hybrid DFT (HSE06) predicts that Ca$_{\mathrm{Al}}$-V$_{\mathrm{N}}$ in wurtzite aluminum nitride (space group P6$_{3}$mc) (charge -1, spin 1/2, about C1 symmetry, nucleus: N with 4 Al at 1.86 to 1.91 Å, 4.91 Å from the atom with the most spin) has a principal ¹⁴N hyperfine value (smallest in size) of 20.2 MHz, a principal ¹⁴N hyperfine value (middle in size) of 20.5 MHz, a principal ¹⁴N hyperfine value (largest in size) of 27.2 MHz and a core-polarization part of the isotropic ¹⁴N hyperfine coupling of -1.82 MHz.